When the etch step (*O)2SiF(OH) + HCl(g) → (*O)2SiClF + H2O(g) (HCl replacing OH) on α-quartz SiO2(0001) with a geminal silanol density of 9.7 nm⁻² (A_cell = 1.44 nm²) is calculated with RPBE//r²SCAN+rVV10 (remark: not checked against measurements), the E_ads = E(surface + reactant) − E(surface) − E(reactant) is -0.02 eV, the E_rxn (non-interacting products minus non-interacting reactants) is 0.67 eV, the energy of the adsorbed products relative to the separated reactants is 0.52 eV and the desorption energy of the gas-phase product is 0.16 eV. When the etch step (*Ge)2(*SiH)SiH + HCl(g) → (*Ge)(*SiH)SiHCl + *GeH (HCl breaking the Si-Ge back bond; Ge in place of two of the site's Si neighbours) on Si(100)-(2×1):H with one H on each dimer atom (1.18 nm² slab cell) is calculated with rev-vdW-DF2//r²SCAN+rVV10 (remark: not checked against measurements), the E_ads of the reactant prior to reaction (more negative = stronger binding) is -0.17 eV and the ΔE from the separated reactants to the product is -0.09 eV. When the etch step *Ti + *OH + HF(g) → *Ti-F + H2O(g) (HF turning OH into H2O) on TiN(111), with a full layer of O in the places of the next N, and H on one O in three (0.93 nm² slab cell) is calculated with r²SCAN+rVV10 (remark: not checked against measurements), the E_ads of the reactant prior to reaction (more negative = stronger binding) is -0.68 eV, the energy of the separated products relative to the separated reactants is -0.11 eV, the reaction energy before product desorption, relative to the separated reactants is -0.76 eV and the E_des of the gaseous product is 0.65 eV. When the etch step (*GeH)(*Si)2SiH + HF(g) → (*GeH)(*Si)SiHF + *SiH (HF breaking the Si-Si back bond) on (100) surface of Si0.5Ge0.5 in the 2×1 reconstruction with one H at each end of every dimer (1.22 nm² surface cell, reaction at Si breaking its 2.36 Å bond, initial-state bond distances 1.49 Å (H), 2.35 Å (Si), 2.36 Å (Si) and 2.46 Å (Ge)) is calculated with r²SCAN+rVV10 (remark: not checked against measurements; one random arrangement of the alloy), the E_ads = E(surface + reactant) − E(surface) − E(reactant) is -0.24 eV and the reaction energy ΔEr (product relative to isolated reactants) is -0.61 eV. We ran HSE06-D3(BJ)//r²SCAN+rVV10 on the reaction Si2H6(g) → Si2H5* + H* (dissociative adsorption) at the two atoms of one dimer (bare Si and bare Si) on clean Si(001)-2×1, with one As atom just under the site (2.36 nm² cell) (remark: not checked against measurements; its electronic state is in doubt) and found that its adsorption energy before reaction, E(adsorbed) − E(separated) is -0.76 eV and its ΔE_rxn from the separated reactants to the product is -2.49 eV. We ran ωB97M-V//r²SCAN+rVV10 on the ligand transfer Cl* + Hacac → acac* + HCl, which hands acac to a top Hf atom (originally bonded to 4 O and 3 Cl) on chlorinated monoclinic HfO2(-111), with 9.2 Cl per nm² (1.31 nm² cell) (remark: not checked against measurements; includes the strain of a crowded layer) and found that its E_ads of the reactant prior to reaction (more negative = stronger binding) is -0.63 eV. When the reaction NH3(g) → NH2* + H* (dissociative adsorption) at the two atoms of one dimer (bare Ge and bare Ge) on otherwise hydrogen-terminated Ge(001) 2x1 surface (in-plane supercell area 2.56 nm²) is calculated with HSE06-D3(BJ)//r²SCAN+rVV10 with a ωB97M-V cluster correction (remark: not checked against measurements), the adsorption energy before reaction, E(adsorbed) − E(separated) is -1.17 eV and the ΔE_rxn from the separated reactants to the product is -1.20 eV. We ran HSE06-D3(BJ)//r²SCAN+rVV10 on the ligand transfer F* + HI → I* + HF, which hands I to a top In atom (originally bonded to 3 O and 3 F) on fluorinated bixbyite In2O3(111), F areal density 3.4 × 10¹⁴ cm⁻² (1.78 nm² slab cell) (remark: not checked against measurements) and found that its E_ads of the reactant prior to reaction (more negative = stronger binding) is -0.36 eV, its energy of the separated products relative to the separated reactants is -0.97 eV, its reaction energy before product desorption, relative to the separated reactants is -2.00 eV and its E_des of the gaseous product is 1.03 eV. When the reaction Pt(MeCp)Me3 → C9H15Pt* + H* (dissociative adsorption) on bare Ru(0001) (1.01 nm² cell) is calculated with RPBE//r²SCAN+rVV10 (remark: not checked against measurements), the adsorption energy before reaction, E(adsorbed) − E(separated) is 0.61 eV, the ΔE_rxn from the separated reactants to the product is 0.19 eV and the energy change from the separated reactants to the product, at the best site located is 0.05 eV. When the reaction O-H* + Ru(EtCp)2 → O-Ru(EtCp)* + EtCpH (first ligand exchange) on hydroxyl-terminated α-Al2O3(0001), 15.3 bridging OH per nm² (in-plane supercell area 1.37 nm²) is calculated with RPBE//r²SCAN+rVV10 (remark: not checked against measurements), the adsorption energy before reaction, E(adsorbed) − E(separated) is 0.46 eV, the reaction energy with both reactants and products at infinite separation is 1.81 eV, the reaction energy from separated reactants to separated products, best site found is 1.92 eV and the reaction energy ΔE, separated reactants → adsorbed products (before desorption) is 3.67 eV. We ran rev-vdW-DF2//r²SCAN+rVV10 on the reaction AsH3(g) + CH3* → AsH2* + CH4(g) (exchange with a surface group; the molecule's H atom bonds to the surface group's C atom, and the rest of the molecule stays on the surface) at a surface In atom on otherwise clean mixed-dimer InP(001)-(2×4) surface (H adsorbed on a neighbouring P atom, 2.77 nm² slab cell) (remark: not checked against measurements) and found that its adsorption energy before reaction, E(adsorbed) − E(separated) is -0.23 eV, its reaction energy with both reactants and products at infinite separation is -1.03 eV, its reaction energy ΔE, separated reactants → adsorbed products (before desorption) is -1.11 eV and its product desorption energy is 0.08 eV. We ran r²SCAN+rVV10 on the etch step SOCl2(g) → Cl (on 1 Mg) + SOCl (on 2 Mg and 1 O) (SOCl2 breaking its S-Cl bond) on bare MgO(100) slab (A_cell = 1.41 nm²) (remark: not checked against measurements) and found that its E_ads = E(surface + reactant) − E(surface) − E(reactant) is -0.79 eV and its reaction energy ΔEr (product relative to isolated reactants) is -1.47 eV. We ran RPBE//r²SCAN+rVV10 on the etch step (*N)2(*NH)SiF + H2(g) → (*N)2SiHF···*NH2 (H2 adding across the Si-N back bond (to *NH)) on β-phase Si3N4(0001) with mixed surface termination, 6.0 NH2 plus 6.0 NH per nm² (1.50 nm² slab cell) (remark: not checked against measurements) and found that its E_ads of the reactant prior to reaction (more negative = stronger binding) is 0.02 eV and its ΔE from the separated reactants to the product is 1.97 eV.